First-principles data

| Formula | Space group | Case | Theory | Remark | Total magnetization of the cell [μB] | Maximum local spin moment [μB] |
|---|---|---|---|---|---|---|
| rhombohedral KPt₂S₃ | R3̄m, no. 166 | P_S, 1/12 substitution | GGA-PBEsol | doubtful | 0.469 | 0.076 |
| tetragonal Cl₄Cs₂InLi | P4mm, no. 99 | S_Cl (next to 1 Li), 1/16 substitution | SCAN | - | 1 | 0.511 |